Computed values

## low-density a-InGaZnO4 model with ρ = 5.53 g·cm⁻³, Ga atom (bonded to 4 O; 2.94 Å from the defect) at interstitial H (charge -1; as a hydroxyl; nearest metals In at 2.5 Å, In at 2.7 Å, Ga at 2.9 Å, In at 3.0 Å and Ga at 3.0 Å)
r2SCAN results
remark: not checked against measurements; a learned potential made the glass; it may ionize in a larger cell; metals trap two of the electrons, and in HSE06 such forms are almost never as stable as charge +1; without the cell's charged background, about 0.2 eV higher per unit of positive charge; with the core hole its sign may differ
initial-state Ga 1s core-level shift (CLS) from the mean Ga binding energy in the defect-free film: 0.25 eV
initial-state Ga 1s core-level shift (CLS) from the same atom's binding energy in the pristine structure: 0.12 eV